DFT results

When the gas-phase reaction Ru(hfac)3 + H2O → Ru(OH)(hfac)2 + Hhfac (hfac: hexafluoroacetylacetonato) is calculated with ωB97M(2)//PBE0-D3(BJ) (remark: not checked against measurements), the molar enthalpy of reaction, Δ_rH_m, at 298 K is 160.7 kJ/mol. When the gas-phase abstraction Ni(EtCp)2 + OH → Ni(cyclo[C(CHCH3)CHCHCHCH])(EtCp) + H2O is calculated with PBE0-D3(BJ)//ωB97X-D3(BJ) (remark: the same calculation in ωB97M-V missed its lab check on transition metals' reaction enthalpies), the H(products) − H(reactants) at 298 K is -145.1 kJ/mol. When the gas-phase reaction Al(CH3CH(CH3)O)(CH3)2 + cyclo[OSiH2OSiH2OSiH2] → Al(OSiH2OSiH2OSiH2CH3)(CH3CH(CH3)O)(CH3) (second reactant: a molecular model of a siloxane ring of three Si; surface modeled: silica) is calculated with PBE0-D3(BJ)//ωB97X-D3(BJ) (remark: not checked against measurements; the new group bends back onto the metal, which a surface may not allow), the H(products) − H(reactants) at 298 K is -132.2 kJ/mol. We ran CCSD(T)//PBE0-D3(BJ) on the gas-phase reaction SiCl3OC(CH3)(CHC(CH3)(O)) → CH3C(O)CHCCH2 + SiCl3OH (remark: not checked against measurements) and found that its 298 K enthalpy of reaction is 115.8 kJ/mol. We ran ωB97M-V//PBE0-D3(BJ) on the gas-phase reaction PH2(vinyl) → PH3 + C2H2 (remark: not checked against measurements) and found that its molar enthalpy of reaction, Δ_rH_m, at 298 K is 150.9 kJ/mol, its reaction Gibbs free energy at 298 K and 1 bar is 112 kJ/mol, its reaction Gibbs free energy at 500 K and 1 bar is 85 kJ/mol and its reaction Gibbs free energy at 700 K and 1 bar is 59 kJ/mol. When the gas-phase silylation reaction BBr3 + Si2H6 → BBr2SiH3 + SiH3Br is calculated with PBE0-D3(BJ)//ωB97X-D3(BJ) (remark: not checked against measurements), the H(products) − H(reactants) at 298 K is -4.2 kJ/mol. When the insertion reaction BCl3 + SiF2 → BCl2SiClF2 in the gas phase is calculated with ωB97M-V//ωB97X-D3(BJ), the H(products) − H(reactants) at 298 K is -126.4 kJ/mol, the free enthalpy of reaction Δ_rG at 100 °C and 1 bar is -71.9 kJ/mol, the free enthalpy of reaction Δ_rG at 200 °C and 1 bar is -56.5 kJ/mol, the free enthalpy of reaction Δ_rG at 300 °C and 1 bar is -41.3 kJ/mol and the free enthalpy of reaction Δ_rG at 400 °C and 1 bar is -26.1 kJ/mol. When the gas-phase abstraction AlH(CH3)2 + H → Al(CH3)2 + H2 is calculated with PW6B95-D3(BJ)//ωB97X-D3(BJ), the H(products) − H(reactants) at 298 K is -80.9 kJ/mol. We ran ωB97M-V//PBE0-D3(BJ) on the gas-phase reaction MoOCl3 → MoCl3 + O (remark: not checked against measurements) and found that its 298 K enthalpy of reaction is 565.7 kJ/mol. We ran PBE0-D3(BJ)//ωB97X-D3(BJ) on the gas-phase protolysis Mo(CH2CHCH2)Cp(CO)2 + HI → MoCpI(CO)2 + CH3CHCH2 (remark: the same calculation in ωB97M-V missed its lab check on transition metals' reaction enthalpies) and found that its H(products) − H(reactants) at 298 K is 1.3 kJ/mol. We ran r2SCAN+rVV10//PBE0-D3(BJ) on the gas-phase reaction WOCl4 → WOCl3 + Cl and found that its 298 K enthalpy of reaction is 307.3 kJ/mol. We ran ωB97M-V//PBE0-D3(BJ) on the gas-phase reaction AlH2I → AlHI + H (remark: not checked against measurements) and found that its 298 K enthalpy of reaction is 349.2 kJ/mol. When the gas-phase reaction SiMe3(OEt) → SiMe3(OH) + C2H4 is calculated with r2SCAN-D4//PBE0-D3(BJ) (remark: not checked against measurements), the molar enthalpy of reaction, Δ_rH_m, at 298 K is 62.6 kJ/mol. We ran CCSD(T)//PBE0-D3(BJ) on the gas-phase reaction In(OEt)3 + H2O → In(OH)(OEt)2 + EtOH (remark: not checked against measurements) and found that its molar enthalpy of reaction, Δ_rH_m, at 298 K is 4.0 kJ/mol. When the gas-phase reaction CH3CH2SH + cyclo[NHSiH2NHSiH2] → CH3CH2SSiH2NHSiH2NH2 (second reactant: a molecular model of a silazane ring of two Si; surface modeled: silicon nitride) is calculated with r2SCAN-D4//ωB97X-D3(BJ) (remark: not checked against measurements; a structure keeps a stray imaginary mode), the H(products) − H(reactants) at 298 K is -96.0 kJ/mol. We ran PBE0-D3(BJ) on the gas-phase reaction BiH2(vinyl) → BiH3 + C2H2 (remark: not checked against measurements) and found that its molar enthalpy of reaction, Δ_rH_m, at 298 K is 163.2 kJ/mol and its ΔrS(298 K, 1 bar) is 126 J/(mol K). When the gas-phase reaction CH3Cl → CH3 + Cl is calculated with PBE0-D3(BJ), the 298 K enthalpy of reaction is 348.9 kJ/mol and the entropy change of the reaction at 298 K and 1 bar is 126 J/(mol K). When the gas-phase reaction HfCp2Me2 + HF → HfCp2MeF + CH4 is calculated with CCSD(T)//PBE0-D3(BJ), the molar enthalpy of reaction, Δ_rH_m, at 298 K is -215.7 kJ/mol. When the gas-phase reaction TiHF3 → TiF2 + HF is calculated with ωB97M-V//PBE0-D3(BJ) (remark: not checked against measurements), the molar enthalpy of reaction, Δ_rH_m, at 298 K is 277.5 kJ/mol, the reaction Gibbs free energy at 298 K and 1 bar is 232 kJ/mol, the reaction Gibbs free energy at 500 K and 1 bar is 201 kJ/mol and the reaction Gibbs free energy at 700 K and 1 bar is 171 kJ/mol. We ran ωB97M-V//ωB97X-D3(BJ) on the gas-phase exchange reaction of copper acetylacetonate, Cu(acac)2, with AlH3 yielding CuH(acac) and AlH2(acac) (acac: acetylacetonate) (remark: not checked against measurements) and found that its H(products) − H(reactants) at 298 K is -111.4 kJ/mol, its free enthalpy of reaction Δ_rG at 100 °C and 1 bar is -123.9 kJ/mol, its free enthalpy of reaction Δ_rG at 200 °C and 1 bar is -128.0 kJ/mol, its free enthalpy of reaction Δ_rG at 300 °C and 1 bar is -132.1 kJ/mol and its free enthalpy of reaction Δ_rG at 400 °C and 1 bar is -136.3 kJ/mol. When the gas-phase reaction Al(CH3CH(CH3)O)(N(CH3)2)2 → AlH(N(CH3)2)2 + CH3C(CH3)O is calculated with PBE0-D3(BJ) (remark: not checked against measurements), the 298 K enthalpy of reaction is 173.5 kJ/mol and the entropy change of the reaction at 298 K and 1 bar is 180 J/(mol K). We ran ωB97M-V//ωB97X-D3(BJ) on the gas-phase reaction Si(CH3)3(NHSi(CH3)3) + HOSiH2OSiH2OH → Si(CH3)3(OSiH2OSiH2OH) + Si(CH3)3(NH2) (second reactant: a molecular model of a pair of neighbouring silanols; surface modeled: silica) (remark: not checked against measurements) and found that its H(products) − H(reactants) at 298 K is -56.6 kJ/mol, its free enthalpy of reaction Δ_rG at 100 °C and 1 bar is -56.8 kJ/mol, its free enthalpy of reaction Δ_rG at 200 °C and 1 bar is -56.8 kJ/mol, its free enthalpy of reaction Δ_rG at 300 °C and 1 bar is -56.8 kJ/mol and its free enthalpy of reaction Δ_rG at 400 °C and 1 bar is -56.7 kJ/mol. We ran ωB97M-V//PBE0-D3(BJ) on the gas-phase reaction WO2Cl2 + H2O → WO2Cl(OH) + HCl (remark: not checked against measurements) and found that its molar enthalpy of reaction, Δ_rH_m, at 298 K is 11.6 kJ/mol, its reaction Gibbs free energy at 298 K and 1 bar is 10 kJ/mol, its reaction Gibbs free energy at 500 K and 1 bar is 8 kJ/mol and its reaction Gibbs free energy at 700 K and 1 bar is 6 kJ/mol. When the gas-phase reaction Rh(acac)(cod) → Rh(cyclo[CH2CH2CHCHCH2CHCHCH])(acac) + H (acac: acetylacetonate, cod: 1,5-cyclooctadiene) is calculated with optB88-vdW//PBE0-D3(BJ) (remark: not checked against measurements), the 298 K enthalpy of reaction is 356.2 kJ/mol.